Calculated properties

formula; space group; case; theory; remark; result
monoclinic HfO2; P21/c; Sr on Hf's site next to W on Hf's site, charge 0, atom: Sr with 7 O at 2.27 to 2.49 Å, part of the defect; r2SCAN ΔSCF; such values missed their lab check, which had only other elements; "Sr 3d core-level shift with respect to Sr_Hf in the -2 charge state 0.64 eV; initial-state Sr 3d binding-energy shift with respect to the Sr_Hf defect with charge -2 0.64 eV; core-hole screening contribution to the Sr 3d binding-energy shift with respect to substitutional Sr_Hf with charge -2 0.00 eV"
tetragonal SrTiO3; I4/mcm; missing titanium atom adjacent to fluorine incorporated on the oxygen sublattice (VTi–FO), charge -3, on the O site with 2 Ti at 1.96 Å and 4 Sr at 2.67 to 2.85 Å, atom: Sr with 1 F at 2.54 Å and 11 O at 2.63 to 3.01 Å, 2.5 Å from the defect; HSE06 ΔSCF on r2SCAN geometries; such values missed their lab check, which had only other elements; Sr 3d binding energy shift with respect to the pristine bulk 0.18 eV